DFT results

Task: estimate the LDA on PBEsol geometries result for randomly distributed N vacancies in zirconium(III) nitride (space group Fm-3m, #225) (6% of N sites, equivalent to 2.9 per 100 total lattice sites).
Answer: density of states at the Fermi level 0.34 states/(eV atom)

Task: estimate the ωB97M-V without VV10//ωB97X-D3(BJ) result for gaseous RuBr2(CO) (name: dibromo(carbonyl)ruthenium) (remark: not checked against measurements).
Answer: mean static electronic polarizability 14.9 Å³

Task: estimate the transition-state theory with Eckart tunneling on r2SCAN-D4//ωB97X-D3(BJ) result for the reaction of Ga(C2H5)3 with HCl to form Ga(C2H5)2Cl and C2H6 in the gas phase (remark: the same calculation in ωB97M-V missed its lab check on rates).
Answer: log10 of the rate constant in cm³ molecule⁻¹ s⁻¹ (100 °C, high-pressure limit) -12.2, log10 of the rate constant in cm³ molecule⁻¹ s⁻¹ (200 °C, high-pressure limit) -12.4, log10 of the rate constant in cm³ molecule⁻¹ s⁻¹ (300 °C, high-pressure limit) -12.5 and log10 of the rate constant in cm³ molecule⁻¹ s⁻¹ (400 °C, high-pressure limit) -12.5

Q: What does PBE0-D3(BJ)//ωB97X-D3(BJ) give for the vapor-phase conversion of SiF4 and CH3 into SiF3 and CH3F by an abstraction mechanism (remark: the same calculation in ωB97M-V missed its lab check on activation energies)?
A: The activation enthalpy at 298 K (from separated reactants, doublet path) is 254.8 kJ/mol.

Q: What does PBEsol on rescaled r2SCAN geometries give for a free-standing 0.95 nm diameter [110] nanowire of Al3Sc (space group Pm-3m) (24 atoms per repeat, as Al18Sc6) (remark: this method missed its lab check on elements' work functions)?
A: The work function is 3.86 eV.

Task: estimate the RPBE result for ditantalum silicide (space group I4/mcm, #140) (remark: not checked against measurements).
Answer: electron-phonon coupling constant λ 0.386, transport electron-phonon coupling constant λ_tr (along a) 0.405, transport electron-phonon coupling constant λ_tr (along c) 0.412 and logarithmic average phonon energy ω_log 14.6 meV

Q: What does HSE06 at r2SCAN's lattice give for Au on Si's site next to N on Si's site in diamond cubic Si (space group Fd-3m) (charge +1, Cs symmetry, local vibrational mode: the 2nd highest of 2)?
A: The harmonic wavenumber (64-site cell, one k-point) is 653 cm-1.

Q: What does r2SCAN+rVV10 give for the antipolar Pbca phase of ZrO2 (coherent with the (111) plane of the polar phase at -2% biaxial strain, in its own most stable orientation) (remark: not checked against measurements)?
A: The energy relative to the polar Pca21 film is -20.6 meV per formula unit.